Relaxed structures from a DFT study of Be on Ga's site at the As core of the Frank partial of vacancy type in GaAs (F-43m)

They can include metastable forms and reference structures, such as a clean host or a free molecule. Learned potentials proposed many of the starting structures, and made any amorphous part.

The defect in the dipole's cell (As308BeGa307, net moment 1 μB), relaxed in r2SCAN:
616
Lattice="21.3215 -21.2769 -1.8854 20.0624 21.2769 1.9412 0 0 16.0337" pbc="T T T"
As 23.981 -11.87 0.047
Ga 26.304 -11.042 0.02
As 26.302 -8.582 0.029
Ga 28.548 -7.61 0.003
As 33.081 -7.449 0.024
Ga 7.861 -6.652 0.046
Ga 35.281 -6.251 0.047
As 28.518 -5.201 0.021
Ga 24.014 -4.538 0.04
As 7.902 -4.184 0.038
Ga 30.56 -3.874 0.032
Ga 10.268 -3.656 -0.031
As 35.285 -3.724 0.048
Ga 3.353 -2.958 0.032
As 24.102 -2.104 0.039
Ga 29.544 -1.693 0.037
Ga 26.366 -1.219 0.021
As 3.496 -0.473 0.046
As 37.714 -0.345 0.05
As 19.114 -18.333 0.092
Ga 21.503 -17.572 0.094
As 21.595 -15.109 0.072
Ga 23.955 -14.333 0.057
Ga 16.952 -14.093 0.078
As 17.007 -11.627 0.072
Ga 19.354 -10.94 0.065
Ga 12.433 -10.403 0.079
As 19.384 -8.489 0.064
As 12.449 -7.948 0.092
Ga 21.708 -7.747 0.052
Ga 14.817 -7.387 0.062
As 21.711 -5.301 0.053
As 14.849 -4.954 0.065
Ga 17.195 -4.323 0.07
Ga 37.643 -2.841 0.054
As 17.248 -1.903 0.091
Ga 19.564 -1.16 0.07
Ga 12.637 -0.702 0.098
Ga 10.959 3.438 0.35
As 12.667 1.636 0.918
Ga 9.548 7.504 1.689
As 9.57 9.993 1.837
As 7.404 6.154 1.91
As 14.097 7.689 1.899
As 16.316 11.038 1.943
Ga 11.701 11.334 1.893
Ga 27.498 -14.302 2.013
As 27.497 -11.798 2.025
Ga 29.719 -10.646 1.982
As 29.78 -8.174 2.016
Ga 25.161 -7.765 2.036
Ga 31.904 -6.781 2.031
As 25.156 -5.312 2.04
Ga 27.415 -4.381 2.023
As 31.896 -4.268 2.035
As 4.495 -3.845 2.037
Ga 34.06 -2.926 2.045
As 27.727 -1.95 2.03
Ga 22.995 -1.242 2.048
As 34.069 -0.297 2.04
Ga 4.804 0.311 2.028
Ga 31.876 0.999 2.03
As 22.985 1.185 2.046
Ga 25.294 1.958 2.033
As 4.989 2.812 2.009
As 32.159 3.482 2.022
Ga 7.405 3.583 2.026
Ga 34.545 4.038 2.024
As 25.297 4.365 2.023
As 18.507 4.542 2.028
Ga 27.644 4.929 2.021
Ga 20.804 5.311 2.019
As 34.658 6.525 2.014
As 27.728 7.362 2.005
As 20.847 7.748 1.992
Ga 30.106 7.864 2.009
Ga 23.161 8.48 1.997
Ga 16.344 8.594 1.958
As 30.128 10.321 2.001
As 23.188 10.923 1.982
Ga 25.527 11.6 1.99
Ga 18.618 11.873 1.962
As 25.56 14.046 1.98
As 18.641 14.33 1.953
Ga 20.979 15.108 1.966
As 21.045 17.569 1.959
As 22.693 -18.401 2.102
Ga 17.945 -17.481 2.095
As 25.144 -15.145 2.059
As 18.071 -15.002 2.082
Ga 20.434 -14.269 2.078
As 20.488 -11.805 2.069
As 13.552 -11.331 2.073
Ga 22.826 -11.04 2.054
Ga 15.904 -10.709 2.077
As 22.848 -8.581 2.053
As 15.926 -8.257 2.079
As 8.96 -7.57 2.058
Ga 18.274 -7.614 2.07
Ga 11.309 -6.97 2.068
As 18.296 -5.175 2.076
As 11.322 -4.484 2.075
Ga 20.612 -4.445 2.061
Ga 13.729 -4.121 2.071
Ga 6.881 -3.195 2.051
As 20.687 -2.008 2.064
As 13.706 -1.718 2.085
Ga 16.084 -1.054 2.07
As 7.147 -0.694 2.054
Ga 38.954 0.464 2.052
As 16.239 1.343 2.075
Ga 18.518 2.116 2.058
Ga 13.997 5.291 2.078
As 11.571 4.757 2.511
As 12.719 1.543 3.408
As 10.843 6.903 3.642
Ga 12.912 8.283 3.89
As 12.898 10.719 3.914
Ga 15.138 11.779 3.945
As 15.153 14.258 3.94
As 17.506 17.607 3.948
Ga 26.297 -11.045 4.034
As 26.297 -8.583 4.039
As 12.452 -7.933 4.049
Ga 28.531 -7.588 4.013
As 33.083 -7.46 4.036
As 28.509 -5.186 4.029
Ga 24.017 -4.541 4.048
Ga 30.56 -3.874 4.036
As 35.285 -3.727 4.047
Ga 3.351 -2.959 4.033
Ga 29.543 -1.694 4.018
Ga 26.366 -1.225 4.045
As 3.498 -0.475 4.008
Ga 1.163 0.403 3.999
As 30.535 0.504 4.039
Ga 35.362 0.524 4.037
As 26.395 1.156 4.046
Ga 21.851 2.028 4.048
Ga 15.052 2.153 4.018
As 35.623 3.056 4.033
Ga 3.766 3.656 3.994
As 28.735 4.121 4.045
As 21.9 4.461 4.032
Ga 31.124 4.483 4.039
Ga 24.211 5.195 4.041
Ga 17.425 5.362 4.045
As 31.216 6.941 4.018
Ga 33.58 7.485 4.021
As 24.274 7.625 4.002
As 17.444 7.793 3.985
Ga 26.614 8.276 3.989
Ga 19.739 8.592 3.998
As 26.644 10.709 3.988
As 19.752 11.04 3.974
Ga 29.018 11.247 4.002
Ga 22.076 11.797 3.984
As 22.118 14.253 3.974
Ga 24.47 14.961 3.986
Ga 17.47 15.136 3.954
Ga 19.873 18.406 3.958
As 19.971 20.883 3.951
As 19.117 -18.334 4.102
Ga 21.506 -17.574 4.107
As 21.597 -15.111 4.084
Ga 23.958 -14.338 4.07
Ga 16.952 -14.098 4.084
As 23.978 -11.873 4.059
As 17.008 -11.631 4.078
Ga 19.355 -10.941 4.074
Ga 12.441 -10.389 4.062
As 19.385 -8.489 4.073
Ga 21.71 -7.749 4.06
Ga 14.815 -7.359 4.089
Ga 7.861 -6.644 4.066
Ga 35.282 -6.255 4.054
As 21.714 -5.303 4.063
As 14.836 -4.918 4.103
Ga 17.187 -4.305 4.076
As 7.901 -4.172 4.075
Ga 37.642 -2.841 4.062
As 24.101 -2.106 4.054
As 17.234 -1.882 4.066
Ga 19.554 -1.152 4.056
Ga 12.692 -0.776 4.127
As 37.713 -0.344 4.054
As 19.546 1.278 4.091
As 8.558 2.614 4.065
As 15.152 4.542 4.068
Ga 10.265 -3.643 4.181
Ga 8.245 0.111 4.156
Ga 11.011 3.177 4.272
As 10.346 -1.219 4.819
Ga 28.612 1.831 4.8
Ga 9.572 7.329 5.781
As 9.612 9.879 5.822
Ga 29.73 -10.661 5.949
As 7.362 6.148 5.901
As 13.997 7.537 5.936
Ga 11.698 11.318 5.919
As 27.503 -11.802 6.033
As 29.784 -8.182 5.996
Ga 25.162 -7.764 6.047
Ga 31.902 -6.776 6.034
Ga 27.416 -4.379 6.038
As 31.895 -4.261 6.041
As 4.47 -3.847 6.045
As 27.745 -1.948 6.041
As 34.129 -0.327 6.048
Ga 4.665 0.342 6.035
Ga 31.935 0.878 6.039
Ga 25.216 1.919 6.039
As 4.956 2.824 6.005
As 32.157 3.418 6.031
Ga 7.374 3.607 6.032
Ga 34.531 4.028 6.035
As 25.332 4.347 6.03
Ga 27.665 5.064 6.026
Ga 20.802 5.3 6.043
As 34.657 6.517 6.028
As 27.714 7.461 6.013
As 20.861 7.741 5.999
Ga 30.11 7.885 6.016
Ga 16.256 8.524 5.979
Ga 23.172 8.484 6.004
As 30.137 10.338 6.009
As 23.192 10.925 5.99
As 16.286 10.988 5.958
Ga 25.535 11.585 5.998
Ga 18.595 11.849 5.974
As 25.564 14.038 5.993
As 18.63 14.313 5.963
Ga 20.971 15.099 5.973
As 21.042 17.563 5.964
As 22.701 -18.398 6.118
Ga 17.945 -17.48 6.103
As 25.151 -15.143 6.077
As 18.072 -15 6.091
Ga 20.435 -14.269 6.087
Ga 27.51 -14.308 6.051
As 20.489 -11.804 6.078
As 13.543 -11.309 6.079
Ga 22.826 -11.039 6.066
Ga 15.903 -10.718 6.081
As 22.85 -8.58 6.063
As 15.927 -8.271 6.081
As 8.978 -7.574 6.066
Ga 18.27 -7.611 6.076
Ga 11.361 -7.087 6.08
As 25.158 -5.311 6.051
As 18.287 -5.172 6.08
As 11.41 -4.657 6.089
Ga 20.604 -4.448 6.066
Ga 13.738 -3.983 6.105
Ga 6.835 -3.165 6.071
Ga 34.075 -2.942 6.052
As 20.652 -2.012 6.07
As 13.843 -1.529 6.15
Ga 22.967 -1.251 6.055
Ga 16.196 -1.007 6.09
As 6.923 -0.634 6.092
Ga 38.963 0.462 6.061
As 22.934 1.177 6.051
As 16.034 1.395 6.139
Ga 18.375 2.128 6.082
As 18.498 4.55 6.072
Ga 13.905 5.09 6.087
As 12.123 3.427 6.403
As 10.381 -1.174 7.348
Ga 28.611 1.833 7.273
As 10.723 6.865 7.835
Ga 12.847 8.212 7.941
As 12.884 10.674 7.931
As 15.147 14.253 7.949
Ga 26.306 -11.043 8.047
As 26.303 -8.583 8.048
Ga 28.549 -7.609 8.018
As 33.079 -7.448 8.045
As 28.518 -5.2 8.034
Ga 30.56 -3.872 8.044
Ga 10.279 -3.607 7.989
Ga 26.364 -1.221 8.036
Ga 8.332 0.215 7.971
Ga 1.165 0.406 8.038
As 30.533 0.506 8.038
As 26.395 1.16 8.032
As 35.625 3.054 8.039
Ga 3.778 3.659 8.012
As 28.734 4.128 8.012
As 21.906 4.46 8.049
Ga 31.125 4.484 8.018
Ga 24.214 5.195 8.019
As 31.216 6.943 8.019
Ga 33.576 7.5 8.025
As 24.274 7.625 8.013
As 17.451 7.791 7.982
Ga 26.614 8.274 8.034
Ga 19.744 8.59 7.991
As 26.644 10.708 8.014
As 19.753 11.038 7.98
Ga 29.015 11.247 8.013
Ga 15.119 11.766 7.955
Ga 22.077 11.796 7.99
As 22.114 14.251 7.981
Ga 24.462 14.96 7.989
Ga 17.467 15.135 7.963
As 17.508 17.608 7.955
Ga 19.88 18.409 7.967
As 19.997 20.888 7.96
As 19.116 -18.332 8.11
Ga 21.505 -17.57 8.116
As 21.598 -15.108 8.093
Ga 23.96 -14.333 8.083
Ga 16.954 -14.093 8.094
As 23.983 -11.87 8.068
As 17.009 -11.626 8.087
Ga 19.355 -10.938 8.081
Ga 12.435 -10.398 8.096
As 19.384 -8.486 8.078
As 12.45 -7.942 8.108
Ga 21.709 -7.746 8.067
Ga 14.815 -7.37 8.079
Ga 7.869 -6.637 8.063
Ga 35.28 -6.251 8.065
As 21.711 -5.3 8.068
As 14.842 -4.933 8.082
Ga 24.014 -4.539 8.054
Ga 17.188 -4.302 8.088
As 7.918 -4.166 8.053
As 35.285 -3.724 8.064
Ga 3.355 -2.95 8.051
Ga 37.643 -2.841 8.071
As 24.099 -2.104 8.054
As 17.231 -1.879 8.116
Ga 29.542 -1.692 8.05
Ga 19.551 -1.155 8.088
Ga 12.688 -0.552 8.134
As 3.501 -0.465 8.065
As 37.714 -0.344 8.066
Ga 35.364 0.523 8.061
As 19.553 1.274 8.057
Ga 21.855 2.027 8.057
As 8.592 2.825 8.053
As 15.105 4.546 8.146
Ga 17.385 5.361 8.088
Ga 10.734 4.362 8.179
Ga 14.935 2.148 8.256
As 12.575 1.776 8.948
Ga 9.501 7.583 9.799
As 14.106 7.671 9.945
As 9.545 10.04 9.884
Ga 11.702 11.338 9.931
Ga 29.704 -10.614 10.029
As 29.772 -8.15 10.04
Ga 31.901 -6.768 10.048
Ga 27.415 -4.382 10.038
As 27.728 -1.95 10.043
As 7.179 -0.647 10.049
Ga 4.819 0.324 10.044
Ga 31.876 0.999 10.046
Ga 25.292 1.958 10.048
As 4.985 2.825 10.034
As 32.16 3.482 10.038
Ga 7.393 3.619 10.045
Ga 34.546 4.038 10.04
As 25.297 4.365 10.04
Ga 27.644 4.93 10.037
As 7.385 6.191 9.957
As 34.659 6.525 10.03
As 27.729 7.363 10.022
As 20.851 7.75 10.007
Ga 30.107 7.866 10.025
Ga 23.164 8.484 10.012
Ga 16.348 8.595 9.984
As 30.13 10.323 10.017
As 23.193 10.928 9.998
As 16.315 11.038 9.965
Ga 25.531 11.607 10.006
Ga 18.619 11.875 9.98
As 25.567 14.056 9.996
As 18.643 14.331 9.971
Ga 20.981 15.111 9.983
As 21.048 17.572 9.977
As 22.698 -18.398 10.125
Ga 17.944 -17.481 10.112
As 25.146 -15.143 10.091
As 18.071 -15.002 10.098
Ga 20.434 -14.269 10.096
Ga 27.499 -14.298 10.069
As 20.488 -11.804 10.085
As 27.495 -11.791 10.059
As 13.553 -11.331 10.088
Ga 22.826 -11.039 10.073
Ga 15.904 -10.706 10.09
As 22.849 -8.58 10.069
As 15.926 -8.253 10.091
Ga 25.161 -7.764 10.054
As 8.964 -7.567 10.072
Ga 18.273 -7.609 10.084
Ga 11.312 -6.96 10.082
As 25.156 -5.312 10.056
As 18.294 -5.171 10.088
As 11.326 -4.474 10.088
Ga 20.61 -4.443 10.076
As 31.893 -4.258 10.05
Ga 13.73 -4.087 10.091
As 4.508 -3.83 10.052
Ga 6.895 -3.162 10.056
Ga 34.06 -2.922 10.06
As 20.682 -2.006 10.08
As 13.695 -1.686 10.109
Ga 22.992 -1.241 10.063
Ga 16.072 -1.038 10.116
As 34.07 -0.295 10.056
Ga 38.955 0.465 10.069
As 22.983 1.186 10.061
As 16.236 1.356 10.136
Ga 18.51 2.117 10.083
As 18.504 4.544 10.088
Ga 20.8 5.312 10.055
Ga 14.016 5.28 10.203
As 11.581 4.768 10.563
As 12.741 1.546 11.512
As 10.88 6.917 11.673
As 12.909 10.717 11.94
Ga 28.525 -7.577 12.039
Ga 3.355 -2.955 12.047
Ga 29.543 -1.691 12.035
As 3.503 -0.47 12.019
Ga 1.166 0.406 12.015
As 35.623 3.057 12.049
Ga 3.774 3.657 12.025
As 31.216 6.941 12.035
Ga 33.58 7.486 12.037
As 24.274 7.626 12.018
As 17.451 7.789 12.004
Ga 12.96 8.28 11.965
Ga 26.614 8.278 12.005
Ga 19.74 8.59 12.01
As 26.646 10.712 12.004
As 19.756 11.041 11.989
Ga 29.02 11.25 12.017
Ga 15.14 11.787 11.968
Ga 22.08 11.801 11.999
As 15.156 14.265 11.956
As 22.125 14.259 11.989
Ga 24.477 14.972 12.002
Ga 17.473 15.14 11.972
As 17.507 17.61 11.964
Ga 19.875 18.409 11.975
As 19.973 20.886 11.968
As 19.116 -18.334 12.12
Ga 21.505 -17.575 12.126
As 21.593 -15.111 12.103
Ga 23.952 -14.337 12.092
Ga 16.951 -14.098 12.1
As 23.974 -11.872 12.079
As 17.007 -11.631 12.092
Ga 26.292 -11.041 12.06
Ga 19.354 -10.941 12.089
Ga 12.441 -10.391 12.077
As 26.294 -8.579 12.061
As 19.385 -8.489 12.086
As 12.452 -7.936 12.061
Ga 21.71 -7.748 12.075
Ga 14.815 -7.362 12.102
As 33.081 -7.445 12.05
Ga 7.859 -6.645 12.076
Ga 35.282 -6.247 12.069
As 21.714 -5.302 12.077
As 28.504 -5.178 12.05
As 14.839 -4.923 12.111
Ga 24.017 -4.54 12.063
Ga 17.189 -4.311 12.095
As 7.9 -4.175 12.079
Ga 30.559 -3.871 12.054
As 35.285 -3.721 12.063
Ga 37.643 -2.838 12.078
As 24.103 -2.106 12.068
As 17.238 -1.891 12.09
Ga 19.555 -1.152 12.076
Ga 26.369 -1.225 12.06
As 37.713 -0.342 12.071
As 30.535 0.506 12.055
Ga 35.363 0.525 12.053
As 26.396 1.156 12.061
As 19.553 1.277 12.109
Ga 21.855 2.027 12.067
Ga 15.043 2.203 12.073
As 8.59 2.615 12.072
As 28.736 4.122 12.06
As 21.906 4.46 12.057
Ga 31.125 4.483 12.055
Ga 24.215 5.197 12.06
Ga 17.346 5.351 12.084
Ga 10.265 -3.652 12.193
Ga 12.694 -0.763 12.174
Ga 8.255 0.115 12.175
As 15.056 4.586 12.263
Ga 11.049 3.183 12.36
As 10.345 -1.235 12.839
Ga 28.612 1.832 12.816
Ga 9.638 7.34 13.825
As 9.617 9.896 13.844
As 7.411 6.141 13.935
Ga 11.696 11.336 13.93
As 27.509 -11.808 14.049
Ga 29.734 -10.656 13.963
As 29.782 -8.179 14.018
As 4.988 2.819 14.031
As 32.157 3.419 14.047
Ga 7.428 3.592 14.036
As 25.339 4.347 14.046
Ga 27.67 5.064 14.042
As 34.655 6.517 14.044
As 14.084 7.48 13.957
As 27.714 7.461 14.029
As 20.859 7.741 14.015
Ga 30.11 7.885 14.033
Ga 16.263 8.547 13.99
Ga 23.169 8.483 14.02
As 30.137 10.338 14.025
As 23.191 10.925 14.006
As 16.303 11.006 13.973
Ga 25.534 11.584 14.014
Ga 18.605 11.858 13.988
As 25.563 14.037 14.008
As 18.637 14.321 13.978
Ga 20.976 15.105 13.988
As 21.047 17.567 13.98
As 22.705 -18.4 14.133
Ga 17.942 -17.48 14.12
As 25.154 -15.146 14.091
As 18.068 -15 14.108
Ga 20.429 -14.268 14.103
Ga 27.518 -14.321 14.056
As 20.485 -11.804 14.094
As 13.542 -11.311 14.095
Ga 22.822 -11.037 14.083
Ga 15.902 -10.722 14.097
As 22.847 -8.578 14.08
As 15.927 -8.276 14.094
Ga 25.158 -7.759 14.066
As 8.974 -7.578 14.08
Ga 18.272 -7.619 14.092
Ga 11.359 -7.102 14.094
Ga 31.9 -6.771 14.05
As 25.156 -5.307 14.069
As 18.292 -5.183 14.094
As 11.41 -4.675 14.098
Ga 20.607 -4.451 14.082
Ga 27.415 -4.374 14.06
As 31.893 -4.257 14.06
Ga 13.743 -4.016 14.121
As 4.461 -3.859 14.06
Ga 6.826 -3.193 14.076
Ga 34.075 -2.94 14.069
As 20.66 -2.016 14.085
As 27.746 -1.945 14.061
Ga 22.973 -1.252 14.071
Ga 16.202 -1.021 14.117
As 6.904 -0.672 14.082
As 34.13 -0.326 14.065
Ga 4.662 0.338 14.052
Ga 38.963 0.462 14.077
Ga 31.935 0.879 14.056
As 22.94 1.174 14.067
As 16.055 1.379 14.149
Ga 25.22 1.918 14.056
Ga 18.389 2.132 14.1
Ga 34.53 4.029 14.052
As 18.487 4.554 14.088
Be 13.979 5.243 14.126
Ga 20.791 5.3 14.06
As 13.851 -1.569 14.164
As 11.814 4.431 14.351
Ga 28.612 1.834 15.29
As 10.333 -1.228 15.363
As 10.905 6.832 15.795
Ga 12.896 8.277 15.885
As 12.91 10.719 15.931
Ga 8.254 0.117 15.998
Ga 3.786 3.654 16.024
As 28.736 4.128 16.03
Ga 31.126 4.484 16.036
As 15.004 4.605 16.013
Ga 24.219 5.195 16.032
As 31.215 6.942 16.036
Ga 33.576 7.499 16.042
As 24.271 7.624 16.03
As 17.45 7.787 15.994
Ga 19.739 8.584 16.01
As 26.64 10.705 16.03
As 19.752 11.034 15.996
Ga 29.012 11.244 16.028
Ga 15.137 11.793 15.964
Ga 22.073 11.791 16.007
As 22.11 14.246 15.997
As 15.156 14.272 15.964
Ga 24.457 14.95 16.005
Ga 17.475 15.145 15.978
As 17.512 17.615 15.971
Ga 19.883 18.413 15.982
As 19.998 20.89 15.975
Ga 1.162 0.405 16.055
As 30.534 0.506 16.055
Ga 35.363 0.523 16.078
As 26.397 1.161 16.051
As 19.564 1.269 16.072
Ga 21.862 2.025 16.074
As 8.57 2.641 16.082
As 35.622 3.054 16.056
As 21.913 4.458 16.056
Ga 17.321 5.352 16.083
Ga 26.611 8.272 16.05
Ga 15.006 2.227 16.222
